First-principles data

When the (10-14) facet of rhombohedral AgRuO₃ (R-3) (top layer Ag, then RuO, from the bulk band edges) is calculated with r2SCAN, the electron affinity is 5.3 eV.